Calculations on La3ScAs4 (R3m, No. 160) with r²SCAN+rVV10 yield a formation energy of -1.73 eV per atom. With r²SCAN+U, we obtain for vanadium(III) oxyfluoride (Pnma, No. 62) a formation energy of -2.81 eV per atom. With PBEsol+DMFT at 600 K with a fixed double counting, paramagnetic, we obtain for PdV2S6 (P-31m) (double counting: fixed, bands: pbesol, kelvin: 600) a paramagnet's gap by DMFT of 0.0 eV, a mass enhancement by DMFT of 1.67, an electronic heat capacity coefficient γ by DMFT, per formula unit of 45.6 mJ/(mol K²), a paramagnet's largest lasting local moment along one axis by DMFT of 0.78 μB and a largest instantaneous local moment along one axis by DMFT of 1.88 μB. With AFQMC on cohesion (against r²SCAN), we obtain for Zr3N4 (Fd-3m) a correction by AFQMC to the cohesive energy of 0.21 eV per atom. With r²SCAN, we obtain for BaZrNbSe5 (P-1, No. 2) a volume of 29.1 Å³ per atom. Calculations on a (0001) slab of hafnium(IV) sulfide (P63/mmc, No. 194) with r²SCAN+rVV10 yield an ionization energy of 6.94 eV. Calculations on BaLa5Ir3 (P-6m2, No. 187) with r²SCAN yield a density of 7.23 g/cm³, an energy above competing phases of 106 meV/atom, a cohesive energy of 5.33 eV/atom and a states at Fermi level of 0.81 per eV per atom. With r²SCAN, we obtain for Fe2Al5Ge3 (P1, No. 1) a largest atomic moment of 1.67 μB, a magnetisation of 0.00 T, a size of the spin polarisation at Fermi level of 0.00 % and a lead of parallel spins over the best other order of -28.8 meV per magnetic atom. With r²SCAN, we obtain for KYS2 (I41/amd, No. 141) a magnetic moment of 0.00 μB per atom. With r²SCAN, we obtain for Ag2HfSiO5 (Pna21, No. 33) a density of 7.31 g/cm³, an energy above competing phases of 44 meV/atom and a cohesive energy of 5.75 eV/atom. With r²SCAN, we obtain for NaBaAlTeO6 (F-43m, No. 216) a bulk modulus of 166 GPa. With r²SCAN, we obtain for PdB3 (P4/mmm, No. 123) a magnetic moment of 0.00 μB per atom. Calculations on Fe4Pd (I4/mmm, No. 139) with r²SCAN yield a density of 8.68 g/cm³, an energy above competing phases of 11 meV/atom, a cohesive energy of 4.60 eV/atom and a states at Fermi level of 0.53 per eV per atom. With r²SCAN, we obtain for CrSi3 (P2/c, No. 13) a volume of 14.1 Å³ per atom. With r²SCAN, we obtain for Ca3YFe4Sn12 (Pm-3n) a shear modulus of 27 GPa and a Young's modulus of 70 GPa. Calculations on ScAlSiO5 (Pbca, No. 61) with r²SCAN yield a magnetic moment of 0.00 μB per atom. With r²SCAN, we obtain for Sr2Be3Sc2SiO10 (R3m, No. 160) a volume of 10.9 Å³ per atom. With r²SCAN+rVV10, we obtain for Co2Zn2Al (I4/mmm, No. 139) a density of 7.71 g/cm³, an energy above competing phases of 76 meV/atom, a cohesive energy of 3.60 eV/atom and a states at Fermi level of 0.31 per eV per atom. With r²SCAN, we obtain for GdCo (I41/amd, No. 141) a bulk modulus of 71 GPa. With r²SCAN, we obtain for Cd2BeO3 (P21) a formation energy of -1.77 eV per atom. Calculations on Mn3Al5 (P4/mmm, No. 123) with the learned potential PET-OMATPES, at its own relaxed structure and not DFT's yield a volume in a learned potential, at its own relaxed structure of 14.27 Å³ per atom, a formation energy in a learned potential, at its own relaxed structures of -0.257 eV per atom and an energy above rivals in a learned potential, at its own relaxed structures of 59 meV per atom. Calculations on OsSbTe (Pbca) with r²SCAN+rVV10 yield a density of 11.04 g/cm³, an energy above competing phases of 41 meV/atom and a cohesive energy of 4.73 eV/atom. As measured, OsSbTe (arsenopyrite type, P21/c) has a density of 10.96 g/cm³ (298 K, X-ray density). Calculations on ZrSn2O4 (C2/m) with r²SCAN+rVV10 yield a density of 5.78 g/cm³, an energy above competing phases of 297 meV/atom and a cohesive energy of 5.64 eV/atom. With r²SCAN, we obtain for a (20-21) slab of Zr3Ti3Cr6Ge5Si (P-62m, No. 189) a surface energy of 2.16 J/m². Calculations on AgInO(AsO4) (P-1, No. 2) with r²SCAN yield a theoretical band gap of 0.78 eV. Calculations on YAu2InSe5 (P-1, No. 2) with r²SCAN+rVV10 yield a theoretical least direct gap of 0.60 eV. With r²SCAN+rVV10, we obtain for LaPdBi2 (P21/m, No. 11) a magnetic moment of 0.00 μB per atom. With r²SCAN, we obtain for MnRu2 (Cmcm, No. 63) a volume of 13.4 Å³ per atom. With r²SCAN+rVV10, we obtain for ZrSnSiO6 (Pna21, No. 33) a density of 5.09 g/cm³, an energy above competing phases of 245 meV/atom and a cohesive energy of 6.21 eV/atom. Calculations on CuZr2N3 (P63/mcm, No. 193) with r²SCAN yield a density of 6.36 g/cm³, an energy above competing phases of 228 meV/atom and a cohesive energy of 6.12 eV/atom. With r²SCAN+U, we obtain for barium cuprate (C2, No. 5) a volume of 18.2 Å³ per atom. With r²SCAN, we obtain for TiNbMn2Ge2 (P-62m, No. 189) a volume of 15.3 Å³ per atom.